Calculated properties

Crystal & Method & Calculated energy band gap [eV] & measured \\
\hline
1T-hafnium disulphide & HSE06+D3(BJ) & 1.84 & band gap 1.96 eV (indirect) \\